compound  space group  case  theory  formation energy [eV per atom]  experiment
Rb-Au-Tl compound Rb2AuTl  #225  -  DFT-PBEsol  0.12  -
BNZn  #164  -  r2SCAN+rVV10  -0.91  -
Ca3AlSb3 (calcium aluminum antimonide)  #62  -  DFT (r2SCAN)  -1.02  -
AuH2NaS2  #2  -  r2SCAN+rVV10  -0.44  -
NaBa2MnH6 (sodium barium manganese hydride)  #225  NSP calculation  DFT (r2SCAN)  -0.40  -
Li4PdPt  P6/mmm  -  DFT-PBE  -0.46  -
Zr3Ru2Pd  Cmmm  -  DFT-PBE  -0.61  -
HSiSr  #63  -  r2SCAN+rVV10  -0.50  -
Ti-Re compound Ti2Re  #164  -  DFT (r2SCAN)  -0.34  -
Mg-Pd-Bi compound MgPdBi  #216  -  DFT (r2SCAN)  -0.50  -
ClO2Tl  #63  -  DFT (r2SCAN)  -0.22  -
Cs3AuTe2  R-3c  -  r2SCAN+rVV10  -1.02  -
zinc phosphorus triselenide (Zn2P2Se6)  #162  -  rev-vdW-DF2  -0.28  -
BaBe2(PO4)2  C2/c  -  DFT (r2SCAN)  -2.87  -
GeHNaTh  #187  -  DFT (r2SCAN)  -0.34  -
diindium triselenide (In2Se3)  #8  -  DFT (r2SCAN)  -0.67  In2Se3 (hexagonal): formation enthalpy = -343 kJ/mol
MgIn2SnP4 (magnesium indium tin phosphide)  #31  -  r2SCAN+rVV10  -0.38  -
Ba-Zn-Al compound BaZn2Al2  #139  -  DFT (r2SCAN)  -0.28  -
BiCaClO2  #11  -  DFT (r2SCAN)  -2.22  -
Ga3Al2SiSb4  C2  -  DFT (r2SCAN)  -0.13  -
Ca2PbMoO6  R3  -  DFT (r2SCAN)  -2.48  -
Li2CrF5 (lithium chromium fluoride)  #12  -  r2SCAN+U  -3.11  -
calcium hydride fluoride (CaHF)  #131  -  r2SCAN+rVV10  -2.47  -
Mg-Pd-Cd-Pb compound Mg2Pd5CdPb2  #87  -  DFT (r2SCAN)  -0.46  -